Computed values

compound  space group  observed  method  result
Sc2HfN3  P-3m1  -  r²SCAN  D_calc 7.52 g/cc; E_compound − E_competing phases 13 meV/atom; cohesive energy (E_coh) 6.95 eV/atom; density of states at the Fermi energy 0.17 per eV per atom
Ca4SbBr5  Cmmm  -  r2SCAN+rVV10  D_calc 3.50 g/cc; E_compound − E_competing phases 33 meV/atom; cohesive energy (E_coh) 3.92 eV/atom
hexagonal Ag3Zn4Ga  P-6m2, no. 187  -  r²SCAN  D_calc 8.70 g/cc; E_compound − E_competing phases 42 meV/atom; cohesive energy (E_coh) 2.17 eV/atom; density of states at the Fermi energy 0.22 per eV per atom
Sc2CN  R-3m  -  r²SCAN  D_calc 3.98 g/cc; E_compound − E_competing phases 204 meV/atom; cohesive energy (E_coh) 6.30 eV/atom; density of states at the Fermi energy 0.42 per eV per atom
rhombohedral Sc2HfB6  R-3m, no. 166  -  r2SCAN+rVV10  D_calc 6.19 g/cc; E_compound − E_competing phases 5 meV/atom; cohesive energy (E_coh) 6.87 eV/atom; density of states at the Fermi energy 0.23 per eV per atom
triclinic ordered Cs0.75Na0.25AlO2  P-1, no. 2  -  r²SCAN  D_calc 3.85 g/cc; E_compound − E_competing phases 85 meV/atom; cohesive energy (E_coh) 5.21 eV/atom
hexagonal MgAuSb  P63mc, no. 186  -  r²SCAN  D_calc 8.36 g/cc; cohesive energy (E_coh) 2.93 eV/atom; density of states at the Fermi energy 0.194 per eV per atom
cubic Mg3SiN  Pm-3m, no. 221  -  PBEsol  D_calc 2.54 g/cc; E_compound − E_competing phases 166 meV/atom; density of states at the Fermi energy 0.69 per eV per atom
Zr2TiS3Cl3  Pmmn  -  r2SCAN+rVV10  D_calc 3.69 g/cc; E_compound − E_competing phases 30 meV/atom; cohesive energy (E_coh) 5.26 eV/atom; density of states at the Fermi energy 0.39 per eV per atom
tetragonal BaMgSi  P4/nmm, no. 129  density 3.81 g/cm³ (anti-PbFCl type, directly measured density)  r2SCAN+rVV10  D_calc 3.75 g/cc; E_compound − E_competing phases -95 meV/atom; cohesive energy (E_coh) 3.45 eV/atom; density of states at the Fermi energy 0.09 per eV per atom
monoclinic TaVSb4  Cm, no. 8  -  r²SCAN  D_calc 9.09 g/cc; cohesive energy (E_coh) 3.91 eV/atom; density of states at the Fermi energy 0.15 per eV per atom
cubic CaAg4Au  F-43m, no. 216  -  r²SCAN  D_calc 9.39 g/cc; E_compound − E_competing phases 76 meV/atom; cohesive energy (E_coh) 3.04 eV/atom; density of states at the Fermi energy 0.33 per eV per atom
cubic Ta3Sn  Pm-3n, no. 223  -  r²SCAN  D_calc 14.82 g/cc; E_compound − E_competing phases 0 meV/atom; cohesive energy (E_coh) 6.87 eV/atom; density of states at the Fermi energy 1.21 per eV per atom
tetragonal Cu2TiTe4  I-42m, no. 121  -  r2SCAN+rVV10  D_calc 5.79 g/cc; cohesive energy (E_coh) 3.56 eV/atom; density of states at the Fermi energy 0.378 per eV per atom
orthorhombic ScAl2N3  Pmn21, no. 31  -  r²SCAN  D_calc 3.54 g/cc; E_compound − E_competing phases 131 meV/atom; cohesive energy (E_coh) 5.95 eV/atom
tetragonal Y3O4I  P4/mmm, no. 123  -  r²SCAN  D_calc 5.27 g/cc; E_compound − E_competing phases 123 meV/atom; cohesive energy (E_coh) 6.55 eV/atom